CrNbO4 [C2/m]; r²SCAN+U (remark: without scattering by spins); κL along a at 300 K (BTE, r2SCAN+U): 17.95 W m-1 K-1; r2SCAN+U phonon thermal conductivity in the b direction at 300 K from the Boltzmann transport equation: 28.58 W m-1 K-1; phonon thermal conductivity in the c direction at 300 K from the BTE with r2SCAN+U force constants: 18.62 W m-1 K-1; phonon thermal conductivity κph in the direction where it is highest, from the Boltzmann equation with r2SCAN+U at 300 K: 28.58 W m-1 K-1; κl,avg (300 K, isotopically pure, BTE, r²SCAN+U): 21.62 W m-1 K-1
triclinic Na2Cu5Si4O14 [P-1, No. 2]; r²SCAN+U (remark: without scattering by spins); κL along a at 300 K (BTE, r2SCAN+U): 4.64 W m-1 K-1; r2SCAN+U phonon thermal conductivity in the b direction at 300 K from the Boltzmann transport equation: 3.46 W m-1 K-1; phonon thermal conductivity in the c direction at 300 K from the BTE with r2SCAN+U force constants: 4.83 W m-1 K-1; phonon thermal conductivity κph in the direction where it is highest, from the Boltzmann equation with r2SCAN+U at 300 K: 7.30 W m-1 K-1; κl,avg (300 K, isotopically pure, BTE, r²SCAN+U): 5.32 W m-1 K-1